{"formula": "PbSc2O4", "sg": "#63", "xc": "r2SCAN+rVV10", "net magnetic moment [μB per atom]": 0.00}
{"formula": "PbSiO3", "sg": "#57", "xc": "r2SCAN+rVV10", "net magnetic moment [μB per atom]": 0.00}
{"formula": "MnNi2P2", "sg": "#164", "xc": "r2SCAN+rVV10", "formation energy [eV per atom]": -0.52}
{"formula": "AgFe2F3", "sg": "#5", "xc": "a test of r2SCAN+U's magnetic order (no splitting calculated)", "mean altermagnetic splitting in HSE06 [eV]": 0.000}